Computed values

When ordered Ba5Sb0.5P3.5 [C2] is calculated with PET-OMAD-S (machine-learned potential), the bulk modulus B is 33 GPa.

We ran PET-OMat-S (machine-learned potential) on C2 N2 Nb3 V1 [P4/mmm] and found that its bulk modulus B is 285 GPa.

When CuPtAl2 intermetallic [Pmmm] is calculated with PBEsol, the bulk modulus B is 159 GPa.

When MgNbCo2 intermetallic [P4/mmm] is calculated with HSEsol, the bulk modulus B is 103 GPa.

We ran PBEsol on Au6Pd intermetallic [P4/mmm] and found that its bulk modulus B is 155 GPa.

We ran PBEsol on the scandium gallium nitride Sc6GaN7 [Immm] and found that its bulk modulus B is 213 GPa.

We ran MACE-MPA-0 (machine-learned potential) on PtSiGe [Pmn21] and found that its bulk modulus B is 130 GPa.

We ran PBEsol on BaBiPO6 [P312] and found that its bulk modulus B is 100 GPa.

When Ti3Al3Si2C4 [P-3m1] is calculated with PBEsol, the bulk modulus B is 162 GPa.

We ran SevenNet-l3i5 (machine-learned potential) on InLuZn [P-62m] and found that its bulk modulus B is 66 GPa.

We ran PBEsol on PNSe [P32] and found that its bulk modulus B is 45 GPa.

When TiNb5Fe4Pd2 intermetallic [I4/mmm] is calculated with PBEsol, the bulk modulus B is 220 GPa.

When Cu3 P1 Te4 [P-43m] is calculated with PBEsol, the bulk modulus B is 63 GPa.

We ran PBEsol on the tungsten ruthenium nitride WRuN [C2/m] and found that its bulk modulus B is 361 GPa.

We ran MACE-MPA-0+D3(BJ) (machine-learned potential) on LiHfNO [Pmmn] (remark: doubtful: the cell is unstable against strain in DFT) and found that its bulk modulus B is 157 GPa.

When Y2CoSn3 [Cm] is calculated with PBEsol, the bulk modulus B is 82 GPa.

When Sr2TlIO6 [R3] is calculated with PBEsol, the bulk modulus B is 54 GPa.

We ran PET-OMat-S (machine-learned potential) on Hf2 Nb2 Si4 Ta1 Ti1 [P2/m] and found that its bulk modulus B is 168 GPa.

When the magnesium mercury zinc selenide MgHgZn2Se4 [P-4m2] is calculated with HISS, the bulk modulus B is 60 GPa.

When the calcium hafnium oxide Ca2Hf3O8 [C2/m] is calculated with MACE-MPA-0 (machine-learned potential), the bulk modulus B is 118 GPa.

When ordered In0.8Al0.2P [I-4m2] is calculated with PBEsol, the bulk modulus B is 71 GPa.

When the cadmium oxide CdO [P4_2/mnm] is calculated with PBEsol, the bulk modulus B is 92 GPa. In the lab, CdO (Fm-3m) shows a bulk modulus of 140 GPa.

When NbLiCu4 intermetallic [F-43m] is calculated with PET-OMat-S (machine-learned potential), the bulk modulus B is 113 GPa.

We ran LDA on the calcium magnesium phosphide CaMg2P2 [P-3m1] and found that its bulk modulus B is 65 GPa.